{"formula": "(10-12) delta2-MoN surface", "xc": "r²SCAN", "WF [eV]": 3.76, "measured": "MoN (phase not stated): work function 5.33 eV (capacitor top electrode material)"}
{"formula": "(11-23) Rb₂Na surface", "sg": "P6₃/mmc", "xc": "r2SCAN+rVV10", "WF [eV]": 2.01}
{"formula": "(100) Re₃TcGa₂Al₂Si₄ surface", "sg": "P4mm", "xc": "r²SCAN", "WF [eV]": 4.23}
{"formula": "(010) alpha-RhBi₂ surface", "xc": "r²SCAN", "WF [eV]": 4.30}
{"formula": "(001) V₅NiRh₂ surface", "sg": "P-4m2", "xc": "r²SCAN", "WF [eV]": 4.71}
{"formula": "HfTaN2", "sg": "P63/mmc", "case": "(10-11) surface", "xc": "r²SCAN", "WF [eV]": 3.72}
{"formula": "Cu2AsO4", "sg": "I41/amd", "case": "(101) surface", "xc": "r²SCAN", "WF [eV]": 5.24}
{"formula": "(311) MgFeIr₂ surface", "sg": "Fm-3m", "xc": "r²SCAN", "WF [eV]": 3.88}